Compound  Symmetry  Functional  Calculated smallest direct gap [eV]
orthorhombic Cd3Hg2Se5  No. 44  GW (G0W0@r2SCAN)  0.541